First-principles data

We ran r2SCAN on Hf2Ir2Rh5Sb7Ta4(0 0 1) (P1) (remark: may be polar) and found that its surface formation energy is 1.74 J m-2.
When the (0 0 1) facet of zinc titanium nitride (ZnTiN2) (P21) is calculated with r2SCAN+rVV10, the surface formation energy is 1.81 J m-2.
We ran r2SCAN on the (1-10) surface of Mg15BeSnSi15As24P8 (P1) and found that its surface formation energy is 0.78 J m-2.
We ran r2SCAN on Cu2HgS2Se2Sn(1 1 1) (C2) and found that its surface formation energy is 0.40 J m-2.
We ran r2SCAN on the (01-13) facet of scandium titanium carbide (Sc2TiC2) (P-3m1) and found that its surface formation energy is 1.35 J m-2.
When the (1 0 -1) facet of silver copper oxide (AgCu2O4) (P21) is calculated with r2SCAN, the surface formation energy is 0.98 J m-2.
When the (11-23) facet of scandium tantalum sulfide (Sc2TaS6) (P-31m) is calculated with r2SCAN+D4, the surface formation energy is 0.28 J m-2.
When 2H-AgAlO2(10-10) is calculated with r2SCAN, the surface formation energy is 1.04 J m-2.
We ran r2SCAN on the (1 0 1) facet of thulium beryllium oxide (Tm2BeO4) (Pnma) and found that its surface formation energy is 1.31 J m-2.
When the (10-17) surface of calcite-type InBO3 (R-3c) is calculated with r2SCAN, the surface formation energy is 1.20 J m-2.
We ran r2SCAN on AsGaSeSi(11-20) (R3m) and found that its surface formation energy is 0.94 J m-2.
We ran r2SCAN on the (1 1 0) facet of nickel cobalt nitride (NiCoN) (P4/mmm) and found that its surface formation energy is 1.10 J m-2.
We ran r2SCAN on the (1 1 0) facet of scandium boride (ScB2) (I41/amd) and found that its surface formation energy is 2.32 J m-2.
We ran r2SCAN on Ac3BiC(0 1 1) (Pnma) and found that its surface formation energy is 0.58 J m-2.
We ran r2SCAN on the (1 0 0) facet of Ti-Ta compound TiTa2 (P42/mnm) and found that its surface formation energy is 2.39 J m-2.
We ran r2SCAN on Hf6MgN3S6(2-1-12) (P-31m) and found that its surface formation energy is 0.75 J m-2.
When Cd15Ge8P32PbSi8(1 1 2) (P-4) is calculated with r2SCAN (remark: may be polar), the surface formation energy is 0.80 J m-2.
When the (100) surface of ZnBeTe2 (Pna21) is calculated with r2SCAN+rVV10, the surface formation energy is 0.46 J m-2.
We ran r2SCAN+rVV10 on the (102) surface of BaSnAs2 (I-42d) (remark: perhaps lowered by a distortion) and found that its surface formation energy is 0.64 J m-2.
When the (01-15) facet of thallium lutetium fluoride (TlLuF6) (R-3) is calculated with r2SCAN (remark: perhaps lowered by a distortion), the surface formation energy is 0.65 J m-2.
We ran r2SCAN on ordered Mg0.5Cd0.5As2(0 1 1) (F222) and found that its surface formation energy is 0.64 J m-2.
When the (0 0 1) facet of Ir-Cu-Ga compound Ir2CuGa3 (C2) is calculated with r2SCAN, the surface formation energy is 1.56 J m-2.
When the (102) surface of RbMnZnAs2 (Pnma) is calculated with r2SCAN, the surface formation energy is 0.42 J m-2.
When Cl2Cs4PdTe2(1 1 0) (Cmmm) (another cut) is calculated with r2SCAN+rVV10 (remark: may be polar), the surface formation energy is 0.40 J m-2.
When chalcopyrite GeN2Zn(1 1 1) is calculated with r2SCAN (remark: may be polar), the surface formation energy is 2.38 J m-2.
We ran r2SCAN+rVV10 on the (100) surface of Cs6Pb5InBr18 (P-1) and found that its surface formation energy is 0.25 J m-2.
When the (021) surface of Zr2W3Re (Pmma) is calculated with r2SCAN, the surface formation energy is 3.23 J m-2.
When the (110) surface of Be2GeSiN4 (I-4) is calculated with r2SCAN, the surface formation energy is 2.50 J m-2.
When the (1 0 -1) facet of tantalum tungsten nitride (Ta35WN18) (P1) is calculated with r2SCAN, the surface formation energy is 2.77 J m-2.
When the (111) surface of Hf(SeO3)2 (Pa-3) is calculated with r2SCAN+rVV10, the surface formation energy is 0.51 J m-2.
We ran r2SCAN on Al9C2Rb2ScSe12(1 1 2) (P-4m2) and found that its surface formation energy is 0.68 J m-2.
We ran r2SCAN on C2Hf3N3Ti3(1 3 1) (Cm) and found that its surface formation energy is 1.85 J m-2.